compound; symmetry; functional; result
monoclinic RuYCaSrO6; Pc, monoclinic; r2SCAN meta-GGA; "mh at 11° to the (001) plane normal 11 m0; hole eff. mass (11° from a) 19 m0; hole eff. mass (b direction) 22 m0"
monoclinic TmPm2Li3Se6; C2/m, monoclinic; r2SCAN meta-GGA; atomic volume 23.9 A^3/atom
tetragonal NpBaTlS4; I4mm, tetragonal; r2SCAN+rVV10; "closest Np–S contact distance 2.49 angstrom; closest Tl–S contact distance 3.04 angstrom; closest Ba–S contact distance 3.09 angstrom"
orthorhombic Zn6ZrMg5; Cmmm, orthorhombic; r2SCAN meta-GGA; "electric field gradient (EFG) Vzz at zirconium nuclei 3.13 ×10²¹ V/m²; ηQ(Zr) 0.29; magnitude of the Zr quadrupole coupling constant 13.3 MHz; highest Zr NQR frequency 3.93 MHz"
tetragonal RhFe2Sr3O9; P4/mmm, tetragonal; r2SCAN+U; bulk modulus K 163 GPa
tetragonal Fe2YB2; I4/mmm, tetragonal; r2SCAN+SOC; "magnetocrystalline anisotropy constant 1.88 MJ/m³; magnetocrystalline anisotropy (MCA) 0.35 meV per magnetic atom; μ₀H_a 8.2 T; κ (magnetic hardness) 2.66; BH_max limit 66 kJ/m³; spin-only magnetisation 0.58 T"
monoclinic HoLaS3; P2_1/m, monoclinic; r2SCAN meta-GGA; "m* of holes at 16° from the normal to (100) 0.44 m0; hole eff. mass (b direction) 1.1 m0; hole band mass in a direction inclined at 16° to [001] 1.6 m0"
orthorhombic TiLuO3; Pnma, orthorhombic; r2SCAN+U; "bandgap pressure coefficient αP -15.4 meV/GPa; theoretical change in band gap per unit volumetric strain 2.83 eV; volume dependence of the magnetic moment, ∂ln m/∂ln V 0.10; bulk modulus −V(∂P/∂V) 184 GPa"